First-principles data

Compound & Space group & Method & Result \\
\hline
Mg₃InGa₁₂ & P4/mmm & DFT (r2SCAN) & main component V_zz of the EFG tensor at In 4.37 ×10²¹ V/m²; quadrupole asymmetry parameter for indium 0.00; In NQCC (absolute value) 81.6 MHz; highest ν_NQR(In) 13.6 MHz \\
delafossite CuRhO₂ & R3̄m & DFT (r2SCAN) & main component V_zz of the EFG tensor at O 0.133 ×10²¹ V/m²; quadrupole asymmetry parameter for oxygen 0.00; O NQCC (absolute value) 0.082 MHz; highest ν_NQR(O) 0.025 MHz \\
RbK₃Cr₂O₈ & P3̄m1 & DFT (r2SCAN) & main component V_zz of the EFG tensor at Rb -11.0 ×10²¹ V/m²; quadrupole asymmetry parameter for rubidium 0.00; Rb NQCC (absolute value) 35.5 MHz; highest ν_NQR(Rb) 17.7 MHz; main component V_zz of the EFG tensor at Cr -0.72 ×10²¹ V/m²; quadrupole asymmetry parameter for chromium 0.00 \\
RbCd₄As₃ & R3̄m & r²SCAN+rVV10 & main component V_zz of the EFG tensor at Rb -3.39 ×10²¹ V/m²; quadrupole asymmetry parameter for rubidium 0.00; Rb NQCC (absolute value) 10.9 MHz; highest ν_NQR(Rb) 5.47 MHz \\
MgCo₂B₂ & Fddd & DFT (r2SCAN) & main component V_zz of the EFG tensor at Mg 1.73 ×10²¹ V/m²; quadrupole asymmetry parameter for magnesium 0.07; Mg NQCC (absolute value) 8.35 MHz; highest ν_NQR(Mg) 2.50 MHz; main component V_zz of the EFG tensor at Co 4.16 ×10²¹ V/m²; quadrupole asymmetry parameter for cobalt 0.30 \\
ZrPt₆Zn₅ & Cmmm & DFT (r2SCAN) & main component V_zz of the EFG tensor at Zr -5.50 ×10²¹ V/m²; quadrupole asymmetry parameter for zirconium 0.45; Zr NQCC (absolute value) 23.4 MHz; highest ν_NQR(Zr) 6.78 MHz \\
Ba₅Zn₄In & P4/mmm & DFT (r2SCAN) & main component V_zz of the EFG tensor at In -7.38 ×10²¹ V/m²; quadrupole asymmetry parameter for indium 0.00; In NQCC (absolute value) 138 MHz; highest ν_NQR(In) 23.0 MHz \\
Y₃ScCSb₂ & Immm & DFT (r2SCAN) & main component V_zz of the EFG tensor at Sb 6.51 ×10²¹ V/m²; quadrupole asymmetry parameter for antimony 0.14; Sb NQCC (absolute value) 85.5 MHz; highest ν_NQR(Sb) 25.5 MHz \\
BiRhSe & P2₁3 & DFT (r2SCAN) & main component V_zz of the EFG tensor at Bi 92.9 ×10²¹ V/m²; quadrupole asymmetry parameter for bismuth 0.00; Bi NQCC (absolute value) 948 MHz; highest ν_NQR(Bi) 158 MHz; main component V_zz of the EFG tensor at Rh -2.70 ×10²¹ V/m²; quadrupole asymmetry parameter for rhodium 0.00 \\
Nb₆VMo & I4/mmm & DFT (r2SCAN) & main component V_zz of the EFG tensor at V -0.02 ×10²¹ V/m²; main component V_zz of the EFG tensor at Mo -1.47 ×10²¹ V/m²; quadrupole asymmetry parameter for molybdenum 0.00; Mo NQCC (absolute value) 0.782 MHz; highest ν_NQR(Mo) 0.235 MHz \\
Tl3Y2ScS6 & C2/m & r²SCAN+rVV10 & main component V_zz of the EFG tensor at Y 2.04 ×10²¹ V/m²; quadrupole asymmetry parameter for yttrium 0.20; main component V_zz of the EFG tensor at Sc 0.38 ×10²¹ V/m²; quadrupole asymmetry parameter for scandium 0.38; Sc NQCC (absolute value) 2.04 MHz; highest ν_NQR(Sc) 0.432 MHz \\
HfZrBi & I4mm & DFT (r2SCAN) & main component V_zz of the EFG tensor at Hf -8.94 ×10²¹ V/m²; quadrupole asymmetry parameter for hafnium 0.00; Hf NQCC (absolute value) 729 MHz; highest ν_NQR(Hf) 156 MHz; main component V_zz of the EFG tensor at Zr -2.64 ×10²¹ V/m²; quadrupole asymmetry parameter for zirconium 0.00 \\